Calculated properties

Task: estimate the r2SCAN-D4//ωB97X-D3(BJ) result for the gas-phase dissociative electron attachment e⁻ + n-C3F7 → C2F4⁻ + CF3 (parent molecule: heptafluoropropyl radical) (remark: not checked against measurements).
Answer: Eth (thermochemical, 0 K) 1.67 eV

Q: What does PBEsol ΔSCF on r2SCAN+rVV10 geometries give for a surface Ti atom (bonded to 7 Si, and to Ga of the adsorbate; level with the adsorbate-free surface's top heavy atom) beside reacted GaEt3 (split into C4H10Ga (on Si and Ti) and C2H5 (on Si and Ti)) on bare C54-TiSi2(001) (coverage 0.64 per nm²) (remark: its lab check passed, but had no case like this; the thin slab distorts; the surface is metastable, as it has a lower form; its calibration, in a metal, may not carry over; other products may be lower)?
A: The binding energy of the Ti 2p3/2 photoemission line (zero at the Fermi level, calibrated using one measured line) is 453.93 eV.

Q: What does DFT (PBEsol) give for Cl atom adsorption on the (111) surface of Cu (copper) (Fm-3m) (step adsorption of Cl on unreconstructed Cu(557), A steps ({100} microfacets), 12.4 Å wide terraces, 1 Cl per 7.6 Å of step, binding to 2 Cu in the edge row) (remark: not checked against measurements)?
A: The energy relative to the most stable terrace site is -0.31 eV.

Task: estimate the LAK on r2SCAN geometries result for a Zn atom (bonded to 4 O; 3.49 Å from the defect) at an O vacancy holding two H (charge 0; as two H on metals; the missing O was bonded to 1 In, 2 Ga and 1 Zn; nearest metals Ga at 1.8 Å, Ga at 2.1 Å, In at 2.1 Å, Zn at 2.6 Å and Zn at 3.6 Å) in amorphous In-Ga-Zn oxide (In:Ga:Zn = 1:2:1) (remark: such values missed their lab check; a learned potential made the glass).
Answer: C_Q (e²qQ/h) of ⁶⁷Zn -22.1 MHz

Q: What does LAK on r2SCAN geometries give for an O atom (bonded to 2 Ga and 1 Zn; 2.59 Å from the defect) at an O vacancy holding one H (charge +1; as H on metal; the missing O was bonded to 1 Ga and 2 Zn; nearest metals Ga at 1.7 Å, Zn at 1.8 Å, Zn at 2.4 Å, Zn at 3.3 Å and Zn at 3.4 Å) in InGaZnO4 (amorphous, low density, 5.53 g/cm³) (remark: such values missed their lab check; a learned potential made the glass)?
A: The ¹⁷O quadrupolar coupling constant C_Q is 4.40 MHz.

Task: estimate the PBE0-D3(BJ) result for the gas-phase reaction SiH3(OH) → SiH2(OH) + H.
Answer: BDE_298 366.7 kJ/mol and ΔrS(298 K, 1 bar) 121 J/(mol K)

Q: What does PBE0-D3(BJ)//ωB97X-D3(BJ) give for the product complex for Si(CH3)3(OCH3) + HOSiH2OSiH2OH → Si(CH3)3(OSiH2OSiH2OH) + CH3OH in the gas phase (singlet; path: proton relay through the neighboring OH; second reactant: a molecular model of a pair of neighbouring silanols; surface modeled: silica) (remark: not checked against measurements)?
A: The H − H(separated reactants) at 298 K is -68.4 kJ/mol.

Task: estimate the r2SCAN-D4/SMD//B3LYP-D4 result for the aqueous cleavage of the Si-O bond of Si(OH)-O at a corner of the cage Si4O6, whose other corners bear H (a cluster model of SiO2) by HF2⁻ (3 further explicit waters, etchant at 1 mol/L, associative path) (remark: this method missed its lab check).
Answer: Δ‡G at 25 °C (greatest increase from the reactants or any preceding local minimum) 26.3 kJ/mol and log₁₀(k_TST/s⁻¹) per bond (25 °C, [etchant] = 1 M) 8.2

Q: What does HSE06-D3(BJ)//r2SCAN+rVV10 give for the reaction Y(acac)2* + F* → Y vacancy + YF(acac)2(g) at a top Y atom (originally bonded to 8 F) on (010) surface of YF3 (in-plane supercell area: 1.66 nm2) (remark: not checked against measurements; a state may be metastable)?
A: The E_des(etch product) is 4.84 eV.

Q: What does hybrid DFT (HSE06) give for the O interstitial in β-trisilicon tetranitride (spin magnetic moments of 1 and 0 μB in charge states -1 and -2, respectively) (remark: one charge is never the lowest (negative U); such energies were too low in their lab check)?
A: The vertical emission energy for recombination of a conduction band electron with the defect in charge state -1 is 1.25 eV, the vertical optical ionization energy, electron to the conduction band, initial charge state -2 is 4.67 eV, the vertical emission energy for radiative hole capture at charge state -2 is 1.10 eV and the vertical photoionization energy for hole emission from charge state -1 is 4.51 eV.

Task: estimate the ωB97X-D3(BJ) result for gaseous ZnBrI (name: bromoiodozinc).
Answer: Zn Hirshfeld charge 0.46 e, Br Hirshfeld charge -0.26 e and I Hirshfeld charge -0.20 e

Task: estimate the rev-vdW-DF2 result for the reaction SiCl2F* → SiClF* + Cl* on Ru/Si-terminated CsCl-type RuSi(110) (remark: not checked against measurements).
Answer: reaction energy for separately adsorbed reactants and products 0.43 eV

Task: estimate the r2SCAN+rVV10 result for w-ZnO:Ca with Ca at 8.33% of cation sites ((0001) growth plane, +1% biaxial strain, disorder represented by a single quasi-random Zn44Ca4O48 supercell) (remark: this method missed its lab check).
Answer: high-frequency relative permittivity ε∞ perpendicular to c 4.23 and ion-clamped dielectric constant parallel to c 4.25

Task: estimate the r2SCAN-D4//ωB97X-D3(BJ) result for the gas-phase reaction Al(CH3)3 + cyclo[OSiH2OSiH2] → Al(OSiH2OSiH2CH3)(CH3)2 (second reactant: a molecular model of a siloxane ring of two Si; surface modeled: silica) (remark: not checked against measurements; the new group bends back onto the metal, which a surface may not allow).
Answer: enthalpy of reaction at 298 K -204.4 kJ/mol

Task: estimate the hybrid DFT (HSE06) result for a Ga vacancy containing extra H near the interface of amorphous HfO2 on amorphous InGa3Zn2O8 (a-InGa3Zn2O8 side of interface 1, d = 3.0 Å) (remark: one site in one model; the defect moves or rebonds away from this site; includes a wider rearrangement of the stack; the passivant doesn't stay bonded at the defect; not checked against measurements).
Answer: detachment energy of hydrogen as a free atom, with the charge state staying at +3 5.88 eV and detachment energy of hydrogen as a free atom, with the charge state staying at +2 4.60 eV

Task: estimate the PBEsol ΔSCF on r2SCAN+rVV10 geometries result for a C atom (bonded to 3 H and C; one of 2 alike) of intact adsorbed acetylacetone (enol) on bare Ge(100), with buckled dimers (p(2×2)) (coverage 0.78 per nm²) (remark: not checked against measurements).
Answer: C 1s core-level shift with respect to C bound to 3 H and one C in gas-phase acetylacetone, 1.50 Å from its non-hydrogen neighbour -1.40 eV

Q: What does r2SCAN ΔSCF on r2SCAN+rVV10 geometries give for a surface Zr atom (bonded to 7 O; 1.6 Å below the adsorbate-free surface's top heavy atom) beside reacted H2O2 (split into HO2 (on Zr) and H (on O)) on monoclinic ZrO2(-111) hydroxylated to 4.5 bridged OH groups/nm² (0.75 nm⁻² coverage) (remark: its lab check passed, but had no case like this; other products may be lower; less sure for a transition metal in a compound)?
A: The binding energy offset of the zirconium 3d5/2 photoemission peak from the substrate's own peak is -0.19 eV, the initial-state part of BE(Zr 3d5/2) − BE(substrate Zr 3d5/2) is -0.32 eV and the core-hole screening contribution to the Zr 3d5/2 BE shift relative to the substrate signal is 0.13 eV.

Q: What does hybrid DFT (HSE06) give for Si-site N in zinc-blende SiGe (an ordered alloy, charge 0, spin 1/2, about Td symmetry, nucleus: Si with 4 Ge at 2.40 to 2.42 Å, 6.2 Å from the atom with the most spin, mean of 12 alike)?
A: The atomic spin population (Voronoi partitioning) is 0.008 electrons, the s-projected spin magnetization within the atom's PAW sphere is 0.001 electrons and the site-projected net spin of p character (PAW sphere) is 0.002 electrons.

Task: estimate the scalar-relativistic CCSD(T) result for an isolated system of one neutral beryllium atom and one neutral rhodium atom (lowest state found, classical two-body scattering using the repulsive portion of V(R), COM collision energy) (remark: not checked against measurements).
Answer: σm at 100 eV 2.14 Å², σm at 300 eV 1.19 Å², σm at 1000 eV 0.537 Å² and σm at 3000 eV 0.226 Å²

Task: estimate the DFT (r2SCAN) result for an O atom (bonded to 1 In, 1 Ga and 1 Zn; 2.83 Å from the defect) at interstitial H (charge -1; as a hydroxyl; nearest metals Zn at 2.3 Å, Zn at 2.4 Å, Ga at 2.5 Å, Ga at 2.6 Å and In at 2.6 Å) in amorphous mixed oxide of indium, gallium and zinc in the atomic proportions 3:1:1 (remark: not checked against measurements; a learned potential made the glass; it may ionize in a larger cell; metals trap two of the electrons, and in HSE06 such forms are almost never as stable as charge +1; without the cell's charged background, about 0.2 eV higher per unit of positive charge; with the core hole its sign may differ).
Answer: ΔEB(O 1s, initial state) with respect to the pristine-film O average -0.24 eV and O 1s BE shift (initial state only, same atom, defective minus pristine) -0.02 eV

Q: What does B2GP-PLYP-D3(BJ)//ωB97X-D3(BJ) give for the gas-phase dipolar dissociation e⁻ + Ni(CO)2(OH2) → Ni(CO)2⁻ + H2O⁺ + e⁻ (remark: not checked against measurements; the double hybrid and the other functionals disagree; spin-contaminated)?
A: The Eth (thermochemical, 0 K) is 14.56 eV.

Q: What does scalar-relativistic MP2 give for an isolated system of one neutral fluorine atom and one neutral rhodium atom (lowest potential curve found, separated-atom asymptote set to zero) (remark: not checked against measurements)?
A: The interatomic potential at 1.3 Å is 6.818 eV, the interatomic potential at 1.4 Å is 2.064 eV, the interatomic potential at 1.5 Å is -0.958 eV and the interatomic potential at 1.6 Å is -2.692 eV.

Task: estimate the detailed balance with unit sticking on rev-vdW-DF2 result for AlCp adsorbed on Al-terminated Al3Ti(110) (remark: this method missed its lab check on binding energies).
Answer: log10 of the desorption rate constant in s⁻¹ at 200 °C -3.7, log10 of the desorption rate constant in s⁻¹ at 300 °C -0.3 and log10 of the desorption rate constant in s⁻¹ at 400 °C 2.1

Task: estimate the hybrid DFT (HSE06) result for Pca2₁ ZrO2 with 6.25% Ta on cation sites and 3.12% N on anion sites (unstressed, one Zr30Ta2O62N2 special quasi-random structure, single-domain, long axis labelled 1, positive 3 along the polarization relative to the fluorite parent phase) (remark: not checked against measurements).
Answer: piezoelectric tensor component e33 -1.43 C/m2, piezoelectric tensor component e31 -2.36 C/m2, piezoelectric tensor component e32 -1.94 C/m2, piezoelectric tensor component e15 -0.41 C/m2 and piezoelectric tensor component e24 0.69 C/m2